DFT results

Within r²SCAN, Sc<sub>6</sub>Pt<sub>5</sub>Zn (space group Immm, #71) is found to have a plasma energy of 4.50 eV, a root mean square (RMS) electron velocity on the Fermi surface of 4.93 ×10⁵ m/s, a ρ<sub>0λ</sub> product of 12.8 ×10⁻¹⁶ Ω m², a minimum plasma frequency of 3.66 eV, a maximum Drude plasma frequency of 4.87 eV and a resistivity × MFP along the best axis of 10.9 ×10⁻¹⁶ Ω m².

Within r²SCAN, La2MgIr3Si4 (space group P-4m2) is found to have an ε′(633 nm) of -3.4 and an imaginary part of the dielectric function at 633 nm of 11.